DFT results

* NaGaSiO4 in I-4, No. 82: revTPSS theoretical min. direct gap 4.660 eV
* NaCd2InSe2S2 in Fmm2, No. 42: r2SCAN+D4 volume 27 Å^3/atom
* NaBi2TaO6 in R3, +3% biaxial strain in the (10-10) plane: DFT (r2SCAN) lowest Γ-point phonon frequency excluding acoustic modes (imaginary reported as negative) 70.58 1/cm, one-third of the trace of the high-frequency dielectric tensor 4.842, long-wavelength refractive index n∞ averaged over polarisation directions 2.200
* CaZnOTe in P6_3mc, No. 186: DD-PBE0+SOC theoretical energy gap 2.3 eV